## Rb3AuSe2 (R-3c)
r2SCAN+rVV10 results
theoretical SOC-corrected minimum direct gap: 2.22 eV